With r²SCAN+rVV10 with HSE06 band edges, we obtain for P-43m Cu3NbS4(100) on Pm-3m SrTiO3(100) a hole barrier from Cu3NbS4 into SrTiO3 of -0.133 eV and an electron barrier from SrTiO3 into Cu3NbS4 of -0.891 eV.

Calculations on a zinc-blende BN (110)/orthorhombic PtO2 (010) heterostructure with r²SCAN+rVV10 with HSE06 band edges yield a hole barrier from BN into PtO2 of -0.443 eV and an electron barrier from PtO2 into BN of 3.24 eV.

Calculations on I4/mmm Na2HgO2(110) on F-43m GaAs(110) with r²SCAN+rVV10 with HSE06 band edges yield a hole barrier from Na2HgO2 into GaAs of -2.78 eV and an electron barrier from GaAs into Na2HgO2 of -1.30 eV.

Calculations on a cubic CdS (110)/monoclinic Cu2SiS3 (010) heterostructure with r²SCAN+rVV10 with HSE06 band edges yield a hole barrier from CdS into Cu2SiS3 of -1.11 eV and an electron barrier from Cu2SiS3 into CdS of -1.50 eV.

With r²SCAN+rVV10 with HSE06 band edges, we obtain for an orthorhombic SrSi6N8 (100)/orthorhombic Ba2ZnAs2 (010) heterostructure a hole barrier from SrSi6N8 into Ba2ZnAs2 of -2.13 eV and an electron barrier from Ba2ZnAs2 into SrSi6N8 of 1.20 eV.

With r²SCAN+rVV10 with HSE06 band edges, we obtain for a rhombohedral double perovskite Ba2BiSbO6 (10-14)/tetragonal CuGaSe2 (101) heterostructure a hole barrier from Ba2BiSbO6 into CuGaSe2 of -1.08 eV and an electron barrier from CuGaSe2 into Ba2BiSbO6 of 0.260 eV.

Calculations on a tetragonal Sr4P2O (001)/tetragonal PtS (001) heterostructure, lattice match 2 with r²SCAN+rVV10 with HSE06 band edges yield a hole barrier from Sr4P2O into PtS of -0.691 eV and an electron barrier from PtS into Sr4P2O of -0.352 eV.

Calculations on R-3c AlF3(10-14) on P-4m2 InGaAs2(112) [zincblende (110)] with r²SCAN+rVV10 with HSE06 band edges yield a hole barrier from AlF3 into InGaAs2 of -7.33 eV and an electron barrier from InGaAs2 into AlF3 of 2.86 eV.

Calculations on a tetragonal SnO2 (110)/cubic antiperovskite Na3OCl (110) heterostructure, lattice match 2 with r²SCAN+rVV10 with HSE06 band edges yield a hole barrier from SnO2 into Na3OCl of -2.90 eV and an electron barrier from Na3OCl into SnO2 of -3.70 eV.

With r²SCAN+rVV10 with HSE06 band edges, we obtain for a 4H SiC (10-10)/tetragonal SnO2 (110) heterostructure a hole barrier from SiC into SnO2 of 1.14 eV and an electron barrier from SnO2 into SiC of 1.42 eV.

Calculations on Pnma BiCuS2(001) on P-3m1 AgScSe2(10-12) with r²SCAN+rVV10 with HSE06 band edges yield a hole barrier from BiCuS2 into AgScSe2 of -0.959 eV and an electron barrier from AgScSe2 into BiCuS2 of -1.11 eV.

Calculations on Amm2 BaTiO3(010) on I-42d ZnSiAs2(110) with r²SCAN+rVV10 with HSE06 band edges yield a hole barrier from BaTiO3 into ZnSiAs2 of -3.41 eV and an electron barrier from ZnSiAs2 into BaTiO3 of -1.59 eV.

Calculations on a tetragonal PrOI (001)/tetragonal BaTiO3 (100) heterostructure, lattice match 2 with r²SCAN+rVV10 with HSE06 band edges (remark: 4f levels left out) yield a hole barrier from PrOI into BaTiO3 of 0.635 eV and an electron barrier from BaTiO3 into PrOI of 1.67 eV.

Calculations on Fm-3m GeTe(110) on F-43m BAs(110) with r²SCAN+rVV10 with HSE06 band edges yield a hole barrier from GeTe into BAs of 0.217 eV and an electron barrier from BAs into GeTe of -1.26 eV.

Calculations on a rhombohedral NaYS2 (10-14)/cubic SrTiO3 (100) heterostructure with r²SCAN+rVV10 with HSE06 band edges yield a hole barrier from NaYS2 into SrTiO3 of 1.67 eV and an electron barrier from SrTiO3 into NaYS2 of 1.52 eV.

With r²SCAN+rVV10 with HSE06 band edges, we obtain for a monoclinic BiS2 (10-1)/orthorhombic Sr2PdO3 (101) heterostructure a hole barrier from BiS2 into Sr2PdO3 of -0.208 eV and an electron barrier from Sr2PdO3 into BiS2 of -0.812 eV.

Calculations on a trigonal Nd2O2Se (0001)/monoclinic In6S7 (101) heterostructure with r²SCAN+rVV10 with HSE06 band edges (remark: 4f levels left out) yield a hole barrier from Nd2O2Se into In6S7 of -0.343 eV and an electron barrier from In6S7 into Nd2O2Se of 1.93 eV.

With r²SCAN+rVV10 with HSE06 band edges, we obtain for a cubic GaN (110)/skutterudite CoSb3 (110) heterostructure a hole barrier from GaN into CoSb3 of -1.94 eV and an electron barrier from CoSb3 into GaN of 0.270 eV.

With r²SCAN+rVV10 with HSE06 band edges, we obtain for I41/a NbO2(100) on R-3m RbHoO2(0001) (remark: 4f levels left out) a hole barrier from NbO2 into RbHoO2 of -0.311 eV and an electron barrier from RbHoO2 into NbO2 of -3.86 eV.

With r²SCAN+rVV10 with HSE06 band edges, we obtain for an orthorhombic SrH2 (011)/tetragonal CuInS2 (101) heterostructure a hole barrier from SrH2 into CuInS2 of -1.10 eV and an electron barrier from CuInS2 into SrH2 of 1.93 eV.

With r²SCAN+rVV10 with HSE06 band edges, we obtain for an orthorhombic GeS (100)/rhombohedral GeSb2Te4 (0001) heterostructure a hole barrier from GeS into GeSb2Te4 of -0.452 eV and an electron barrier from GeSb2Te4 into GeS of 1.01 eV.

Calculations on a tetragonal Ba2CaWO6 (001)/orthorhombic SrSnO3 (010) heterostructure with r²SCAN+rVV10 with HSE06 band edges yield a hole barrier from Ba2CaWO6 into SrSnO3 of -0.110 eV and an electron barrier from SrSnO3 into Ba2CaWO6 of 0.561 eV.

With r²SCAN+rVV10 with HSE06 band edges, we obtain for an α-CaF2 (111)/scheelite-type CaZnF4 (112) heterostructure a hole barrier from CaF2 into CaZnF4 of -0.604 eV and an electron barrier from CaZnF4 into CaF2 of 1.07 eV.

With r²SCAN+rVV10 with HSE06 band edges, we obtain for a trigonal Hf2N2S (0001)/rhombohedral Sb2Te3 (0001) heterostructure a hole barrier from Hf2N2S into Sb2Te3 of -0.663 eV and an electron barrier from Sb2Te3 into Hf2N2S of 0.875 eV.